Crystal, Symmetry, Functional, Plasma frequency [eV], Rms Fermi velocity [×10⁵ m/s], Resistivity times mean free path [×10⁻¹⁶ Ω m²], Lowest plasma frequency [eV], Highest plasma frequency [eV], Resistivity times mean free path along best axis [×10⁻¹⁶ Ω m²]
La3Co13B2, P6/mmm, DFT (r2SCAN), 2.96, 2.20, 16.5, 2.73, 3.37, 15.5